crystal	case	theory	remark	average out-of-plane polar displacement of cations relative to anions in the bulk [angstrom]
short-circuited Pt(111)/wurtzite Al0.67Sc0.33N(0001)/Pt(111) capacitor	N = 8 cation planes, ordered alloy, minority cation in zigzag chains, fcc Pt strained to the film, abrupt monodomain model, Ti monolayer substituted for the interfacial electrode plane at the top, polarization directed toward the bottom interface	r2SCAN+rVV10	not checked against measurements	0.50